Calculated properties

Task: estimate the r²SCAN result for an O vacancy near the interface of amorphous Y2O3 on amorphous SiO2 (1.3 Å into the amorphous Y2O3 from interface 1, at a site bonded to 4 Y) (remark: one site in one model; not converged with the cell's size; a lower structure may be missing; the same calculation in HSE06 missed its lab check).
Answer: (+2/+1) charge transition level above the VBM of amorphous Y$_2$O$_3$ 3.00 eV